Simulation summary

With PW91, we obtain for CaC2-type LaC₂ an electronic DOS in a window of about ±0.2 eV centered on the Fermi energy of 0.349 states/eV per atom and an average Fermi velocity of 6.999 10⁵ m/s.

Calculations on LaSi₂ in P6/mmm with r²SCAN yield an electronic DOS in a window of about ±0.2 eV centered on the Fermi energy of 0.697 states/eV per atom.

Calculations on dyscrasite (Ag₃Sb) in Pmm2 with LAK yield an electronic DOS in a window of about ±0.2 eV centered on the Fermi energy of 0.283 states/eV per atom and an average Fermi velocity of 8.734 10⁵ m/s.

Calculations on AuCuSn₈ in C222 (+2% uniaxial strain along [100]) with PBE+D3(BJ) (remark: doubtful) yield an electronic DOS in a window of about ±0.2 eV centered on the Fermi energy of 0.468 states/eV per atom.